First-principles data

* AlInZnO₄ [Cmcm]: r2SCAN h⁺ polaron eff. mass 6.4 m0
* Cd₇MgO₈ [P3m1], Cd on the Mg site, growth conditions giving the lowest defect formation energy: r²SCAN with HSE06 band edges (remark: Its formation energy is below zero at every Fermi level, so either the crystal takes up this defect in bulk, or a competing phase that would limit it isn't listed) formation energy (EF = Eg/2) -0.16 eV
* CuBr (100) [F4̄3m]/InGaAs₂ (001) [P4̄m2] [zincblende (100)], coincidence cell 3: r²SCAN+rVV10 with HSE06 band edges (remark: not checked against measurements) Ev(CuBr) - Ev(InGaAs₂) -0.12 eV
* SrAlO(BO3) [Pccn], holes: r²SCAN + spin-orbit coupling (remark: The holes are so heavy that they may hop rather than move in bands, which the calculation assumes) peak thermoelectric power factor per relaxation time at 300 K 9.7 ×10¹⁰ W/(m K² s)